compound & symmetry & method & elastic-constant Debye temperature T$_D$ [K] \\
\hline
Ca$_2$AuGa & #225 & DFT (PBEsol) & 228.7 \\
BaCa3S4 & Cmmm & PET-OMAD-S+D3(BJ) (machine-learned potential) & 375.0 \\